{"formula": "Na9PTe3", "sg": "Pm-3m", "xc": "DFT (r2SCAN)", "Hill-averaged Poisson ratio": 0.234, "polycrystalline P-wave velocity [km s⁻¹]": 3.888, "transverse acoustic velocity vT in polycrystalline form [km s⁻¹]": 2.292, "Debye temperature derived from elastic moduli [K]": 247.0}
{"formula": "Zr7AlN2", "sg": "Fm-3m", "xc": "hybrid DFT (HSE06)", "Hill-averaged Poisson ratio": 0.329, "polycrystalline P-wave velocity [km s⁻¹]": 5.986, "transverse acoustic velocity vT in polycrystalline form [km s⁻¹]": 3.025, "Debye temperature derived from elastic moduli [K]": 383.4}
{"formula": "cubic double perovskite barium magnesium tungstate", "xc": "DFT (r2SCAN)", "Hill-averaged Poisson ratio": 0.248, "polycrystalline P-wave velocity [km s⁻¹]": 5.864, "transverse acoustic velocity vT in polycrystalline form [km s⁻¹]": 3.394, "Debye temperature derived from elastic moduli [K]": 472.8}
{"formula": "CoPt2Cu3", "sg": "Pmmm", "xc": "DFT-LDA", "Hill-averaged Poisson ratio": 0.339, "polycrystalline P-wave velocity [km s⁻¹]": 4.890, "transverse acoustic velocity vT in polycrystalline form [km s⁻¹]": 2.414, "Debye temperature derived from elastic moduli [K]": 350.6}
{"formula": "TaB", "sg": "Fm-3m", "case": "on the lattice of TaC", "xc": "hybrid DFT (HSE06)", "Hill-averaged Poisson ratio": 0.252, "polycrystalline P-wave velocity [km s⁻¹]": 6.797, "transverse acoustic velocity vT in polycrystalline form [km s⁻¹]": 3.917, "Debye temperature derived from elastic moduli [K]": 582.1}
{"formula": "CaSiS3", "sg": "Pm-3m", "xc": "GAM", "Hill-averaged Poisson ratio": 0.273, "polycrystalline P-wave velocity [km s⁻¹]": 6.552, "transverse acoustic velocity vT in polycrystalline form [km s⁻¹]": 3.661, "Debye temperature derived from elastic moduli [K]": 452.2}
{"formula": "Na6PO5Br", "sg": "F-43m", "xc": "SG4", "Hill-averaged Poisson ratio": 0.328, "polycrystalline P-wave velocity [km s⁻¹]": 4.849, "transverse acoustic velocity vT in polycrystalline form [km s⁻¹]": 2.451, "Debye temperature derived from elastic moduli [K]": 323.5}
{"formula": "MgTiIrAl", "sg": "F-43m", "xc": "B1WC", "Hill-averaged Poisson ratio": 0.285, "polycrystalline P-wave velocity [km s⁻¹]": 5.855, "transverse acoustic velocity vT in polycrystalline form [km s⁻¹]": 3.209, "Debye temperature derived from elastic moduli [K]": 435.1}
{"formula": "CsGa6", "sg": "Pm-3m", "xc": "DFT (PBEsol)", "Hill-averaged Poisson ratio": 0.371, "polycrystalline P-wave velocity [km s⁻¹]": 3.337, "transverse acoustic velocity vT in polycrystalline form [km s⁻¹]": 1.511, "Debye temperature derived from elastic moduli [K]": 161.8}
{"formula": "RhPd7", "sg": "Fm-3m", "xc": "SG4", "Hill-averaged Poisson ratio": 0.357, "polycrystalline P-wave velocity [km s⁻¹]": 5.013, "transverse acoustic velocity vT in polycrystalline form [km s⁻¹]": 2.364, "Debye temperature derived from elastic moduli [K]": 325.8}
{"formula": "cuprous nitride (Cu3N)", "sg": "Pm-3m", "xc": "hybrid DFT (HSE06)", "Hill-averaged Poisson ratio": 0.341, "polycrystalline P-wave velocity [km s⁻¹]": 5.316, "transverse acoustic velocity vT in polycrystalline form [km s⁻¹]": 2.613, "Debye temperature derived from elastic moduli [K]": 363.1}
{"formula": "V5MoFe4", "sg": "P4/mmm", "xc": "rVV10", "Hill-averaged Poisson ratio": 0.342, "polycrystalline P-wave velocity [km s⁻¹]": 6.360, "transverse acoustic velocity vT in polycrystalline form [km s⁻¹]": 3.119, "Debye temperature derived from elastic moduli [K]": 447.8}
{"formula": "bixbyite dimanganese trioxide", "sg": "Ia-3", "xc": "DFT (PBEsol)", "Hill-averaged Poisson ratio": 0.340, "polycrystalline P-wave velocity [km s⁻¹]": 7.414, "transverse acoustic velocity vT in polycrystalline form [km s⁻¹]": 3.647, "Debye temperature derived from elastic moduli [K]": 560.4}
{"formula": "NiV2S4", "sg": "C2/m", "xc": "DFT (r2SCAN)", "Hill-averaged Poisson ratio": 0.253, "polycrystalline P-wave velocity [km s⁻¹]": 6.381, "transverse acoustic velocity vT in polycrystalline form [km s⁻¹]": 3.668, "Debye temperature derived from elastic moduli [K]": 494.8}
{"formula": "NaCa4Ta3O12", "sg": "Im-3m", "xc": "DFT (PBEsol)", "Hill-averaged Poisson ratio": 0.316, "polycrystalline P-wave velocity [km s⁻¹]": 6.212, "transverse acoustic velocity vT in polycrystalline form [km s⁻¹]": 3.221, "Debye temperature derived from elastic moduli [K]": 458.3}
{"formula": "Ti5Rh3", "sg": "Im-3m", "xc": "DFT (PBEsol)", "Hill-averaged Poisson ratio": 0.373, "polycrystalline P-wave velocity [km s⁻¹]": 5.710, "transverse acoustic velocity vT in polycrystalline form [km s⁻¹]": 2.565, "Debye temperature derived from elastic moduli [K]": 352.4}
{"formula": "ScIr2Al", "sg": "Fm-3m", "case": "on the lattice of ScIr2Cd", "xc": "optB86b-vdW", "Hill-averaged Poisson ratio": 0.248, "polycrystalline P-wave velocity [km s⁻¹]": 4.440, "transverse acoustic velocity vT in polycrystalline form [km s⁻¹]": 2.570, "Debye temperature derived from elastic moduli [K]": 333.1}
{"formula": "Ta3Pd", "sg": "Pm-3n", "xc": "DFT (PBEsol)", "Hill-averaged Poisson ratio": 0.314, "polycrystalline P-wave velocity [km s⁻¹]": 4.687, "transverse acoustic velocity vT in polycrystalline form [km s⁻¹]": 2.441, "Debye temperature derived from elastic moduli [K]": 316.8}
{"formula": "NbCoCu4", "sg": "F-43m", "xc": "DFT (r2SCAN)", "Hill-averaged Poisson ratio": 0.333, "polycrystalline P-wave velocity [km s⁻¹]": 5.664, "transverse acoustic velocity vT in polycrystalline form [km s⁻¹]": 2.837, "Debye temperature derived from elastic moduli [K]": 410.9}
{"formula": "VFeCoRh", "sg": "Pmmm", "xc": "DFT (PBEsol)", "Hill-averaged Poisson ratio": 0.250, "polycrystalline P-wave velocity [km s⁻¹]": 6.756, "transverse acoustic velocity vT in polycrystalline form [km s⁻¹]": 3.899, "Debye temperature derived from elastic moduli [K]": 569.4}
{"formula": "LiNbIrAl", "sg": "F-43m", "xc": "DFT (r2SCAN)", "Hill-averaged Poisson ratio": 0.266, "polycrystalline P-wave velocity [km s⁻¹]": 5.865, "transverse acoustic velocity vT in polycrystalline form [km s⁻¹]": 3.312, "Debye temperature derived from elastic moduli [K]": 449.9}
{"formula": "Sn3ZrO", "sg": "Pm-3m", "xc": "vdW-DF2", "Hill-averaged Poisson ratio": 0.380, "polycrystalline P-wave velocity [km s⁻¹]": 3.432, "transverse acoustic velocity vT in polycrystalline form [km s⁻¹]": 1.512, "Debye temperature derived from elastic moduli [K]": 176.5}
{"formula": "TiMnCoGa", "sg": "F-43m", "xc": "DFT (PBEsol)", "Hill-averaged Poisson ratio": 0.287, "polycrystalline P-wave velocity [km s⁻¹]": 6.483, "transverse acoustic velocity vT in polycrystalline form [km s⁻¹]": 3.542, "Debye temperature derived from elastic moduli [K]": 512.6}
{"formula": "Cu3IrAl8", "sg": "Pm-3m", "xc": "DFT (r2SCAN)", "Hill-averaged Poisson ratio": 0.297, "polycrystalline P-wave velocity [km s⁻¹]": 5.970, "transverse acoustic velocity vT in polycrystalline form [km s⁻¹]": 3.205, "Debye temperature derived from elastic moduli [K]": 422.2}
{"formula": "Ba3SnO5", "sg": "P-43m", "case": "on the lattice of Ba3GeO5", "xc": "DFT (r2SCAN)", "Hill-averaged Poisson ratio": 0.408, "polycrystalline P-wave velocity [km s⁻¹]": 4.554, "transverse acoustic velocity vT in polycrystalline form [km s⁻¹]": 1.792, "Debye temperature derived from elastic moduli [K]": 225.8}
{"formula": "Sr2YFeO6", "sg": "Fm-3m", "xc": "vdW-DF2", "Hill-averaged Poisson ratio": 0.327, "polycrystalline P-wave velocity [km s⁻¹]": 6.324, "transverse acoustic velocity vT in polycrystalline form [km s⁻¹]": 3.207, "Debye temperature derived from elastic moduli [K]": 444.9}
{"formula": "LiHfRhSn", "sg": "F-43m", "xc": "DFT (PBEsol)", "Hill-averaged Poisson ratio": 0.276, "polycrystalline P-wave velocity [km s⁻¹]": 4.814, "transverse acoustic velocity vT in polycrystalline form [km s⁻¹]": 2.678, "Debye temperature derived from elastic moduli [K]": 351.3}
{"formula": "MoCoSi", "sg": "F-43m", "xc": "hybrid DFT (HSE06)", "Hill-averaged Poisson ratio": 0.318, "polycrystalline P-wave velocity [km s⁻¹]": 6.951, "transverse acoustic velocity vT in polycrystalline form [km s⁻¹]": 3.588, "Debye temperature derived from elastic moduli [K]": 498.8}
{"formula": "La4TaAs2Te", "sg": "P2/m", "xc": "hybrid DFT (HSE06)", "Hill-averaged Poisson ratio": 0.314, "polycrystalline P-wave velocity [km s⁻¹]": 3.627, "transverse acoustic velocity vT in polycrystalline form [km s⁻¹]": 1.889, "Debye temperature derived from elastic moduli [K]": 201.2}
{"formula": "BaGaO3", "sg": "Pm-3m", "xc": "DFT (PBEsol)", "Hill-averaged Poisson ratio": 0.346, "polycrystalline P-wave velocity [km s⁻¹]": 5.535, "transverse acoustic velocity vT in polycrystalline form [km s⁻¹]": 2.683, "Debye temperature derived from elastic moduli [K]": 384.3}
{"formula": "Cr3Al", "sg": "Pm-3n", "xc": "BEEF-vdW", "Hill-averaged Poisson ratio": 0.257, "polycrystalline P-wave velocity [km s⁻¹]": 7.696, "transverse acoustic velocity vT in polycrystalline form [km s⁻¹]": 4.400, "Debye temperature derived from elastic moduli [K]": 633.4}
{"formula": "Au6InSb", "sg": "I4/mmm", "xc": "WC", "Hill-averaged Poisson ratio": 0.424, "polycrystalline P-wave velocity [km s⁻¹]": 3.260, "transverse acoustic velocity vT in polycrystalline form [km s⁻¹]": 1.182, "Debye temperature derived from elastic moduli [K]": 150.1}